Calculated properties

[DD-r2SCAN] alpha-quartz germania in No. 152, substitutional hafnium impurity at the germanium site next to a substitutional nitrogen impurity at the oxygen site, global-minimum configuration found for each charge state (remark: the supercell may bias an open shell's anisotropy; not checked against measurements): slope of the formation energy with tensile biaxial strain in the (001) plane (charge +1, Fermi level at the valence band top) = -52 meV/%, slope of the formation energy with tensile strain under uniaxial stress along [100] (charge +1, Fermi level at the valence band top, minimum over orientations) = -74 meV/%, slope of the formation energy with tensile strain under uniaxial stress along [100] (charge +1, Fermi level at the valence band top, maximum over orientations) = 45 meV/%
[DD-r2SCAN] monoclinic hafnia in No. 14, substitutional lutetium impurity at the hafnium site next to a substitutional niobium impurity at the hafnium site, global-minimum configuration found for each charge state (remark: the supercell may bias an open shell's anisotropy; not checked against measurements): slope of the formation energy with tensile biaxial strain in the (001) plane (charge -1, Fermi level at the valence band top) = -92 meV/%, slope of the formation energy with tensile strain under uniaxial stress along [100] (charge -1, Fermi level at the valence band top) = -70 meV/%
[HSE06] α-quartz SiO2 in P3221, Zr on Si's site next to a vacancy of Si, in its lowest form at each charge (remark: the supercell may bias an open shell's anisotropy; depends on the cell's size; not checked against measurements): slope of the formation energy with tensile biaxial strain in the (001) plane (charge -1, Fermi level at the valence band top) = 3 meV/%, slope of the formation energy with tensile strain under uniaxial stress along [100] (charge -1, Fermi level at the valence band top, minimum over orientations) = -63 meV/%, slope of the formation energy with tensile strain under uniaxial stress along [100] (charge -1, Fermi level at the valence band top, maximum over orientations) = 128 meV/%
[r2SCAN] alpha-Al2O3 in R-3c, F on O's site next to Hf on Al's site, in its lowest form at each charge (remark: the supercell may bias an open shell's anisotropy; not checked against measurements): slope of the formation energy with tensile biaxial strain in the (001) plane (charge -1, Fermi level at the valence band top) = -514 meV/%, slope of the formation energy with tensile strain under uniaxial stress along [100] (charge -1, Fermi level at the valence band top, minimum over orientations) = -215 meV/%, slope of the formation energy with tensile strain under uniaxial stress along [100] (charge -1, Fermi level at the valence band top, maximum over orientations) = -120 meV/%
[DD-r2SCAN] magnesium oxide (MgO), substitutional gallium impurity at the magnesium site next to an oxygen monovacancy, global-minimum configuration found for each charge state (remark: the supercell may bias an open shell's anisotropy; not checked against measurements): slope of the formation energy with tensile biaxial strain in the (001) plane (charge 0, minimum over orientations) = -134 meV/%, slope of the formation energy with tensile biaxial strain in the (001) plane (charge 0, maximum over orientations) = -84 meV/%, slope of the formation energy with tensile strain under uniaxial stress along [110] (charge 0, minimum over orientations) = -63 meV/%, slope of the formation energy with tensile strain under uniaxial stress along [110] (charge 0, maximum over orientations) = -39 meV/%
[HSEsol] rutile tin dioxide in No. 136, substitutional niobium impurity at the tin site next to a substitutional zinc impurity at the tin site, global-minimum configuration found for each charge state (remark: the supercell may bias an open shell's anisotropy; not checked against measurements): slope of the formation energy with tensile biaxial strain in the (001) plane (charge 0) = -35 meV/%, slope of the formation energy with tensile strain under uniaxial stress along [100] (charge 0) = -7 meV/%
[r2SCAN] β-silicon nitride in No. 176, substitutional germanium impurity at the silicon site next to a nitrogen monovacancy, global-minimum configuration found for each charge state (remark: the supercell may bias an open shell's anisotropy; not checked against measurements): slope of the formation energy with tensile biaxial strain in the (001) plane (charge 0) = -37 meV/%, slope of the formation energy with tensile strain under uniaxial stress along [100] (charge 0, minimum over orientations) = -122 meV/%, slope of the formation energy with tensile strain under uniaxial stress along [100] (charge 0, maximum over orientations) = 62 meV/%
[r2SCAN] ordered Hf₀.₅Zr₀.₅O₂ in No. 7, substitutional lanthanum impurity at the zirconium site next to an oxygen monovacancy, ordered phase of the alloy, minimum-energy defect configuration at each q (remark: the supercell may bias an open shell's anisotropy; not checked against measurements): slope of the formation energy with tensile biaxial strain in the (001) plane (charge 0) = -131 meV/%, slope of the formation energy with tensile strain under uniaxial stress along [100] (charge 0) = -40 meV/%
[HSE06] monoclinic gallium(III) oxide, substitutional iron impurity at the gallium site next to a substitutional lithium impurity at the gallium site, global-minimum configuration found for each charge state (remark: the supercell may bias an open shell's anisotropy; not checked against measurements): slope of the formation energy with tensile biaxial strain in the (001) plane (charge 0) = 23 meV/%, slope of the formation energy with tensile strain under uniaxial stress along [100] (charge 0) = 28 meV/%
[r2SCAN] cubic Y2O3 in Ia-3, Al on Y's site next to N on O's site, in its lowest form at each charge (remark: the supercell may bias an open shell's anisotropy; not checked against measurements): slope of the formation energy with tensile biaxial strain in the (001) plane (charge 0, minimum over orientations) = 67 meV/%, slope of the formation energy with tensile biaxial strain in the (001) plane (charge 0, maximum over orientations) = 131 meV/%, slope of the formation energy with tensile strain under uniaxial stress along [110] (charge 0, minimum over orientations) = 14 meV/%, slope of the formation energy with tensile strain under uniaxial stress along [110] (charge 0, maximum over orientations) = 70 meV/%
[r2SCAN] monoclinic zirconium dioxide in No. 14, substitutional chlorine impurity at the oxygen site next to a substitutional niobium impurity at the zirconium site, global-minimum configuration found for each charge state (remark: the supercell may bias an open shell's anisotropy; not checked against measurements): slope of the formation energy with tensile biaxial strain in the (001) plane (charge -1, Fermi level at the valence band top) = -227 meV/%, slope of the formation energy with tensile strain under uniaxial stress along [100] (charge -1, Fermi level at the valence band top) = -60 meV/%
[HSE06] sinoite (disilicon dinitride oxide), nitrogen on the oxygen site next to the hydrogen interstitial, global-minimum configuration found for each charge state (remark: the supercell may bias an open shell's anisotropy; not checked against measurements): slope of the formation energy with tensile biaxial strain in the (001) plane (charge +1, Fermi level at the valence band top) = 14 meV/%, slope of the formation energy with tensile strain under uniaxial stress along [100] (charge +1, Fermi level at the valence band top) = 13 meV/%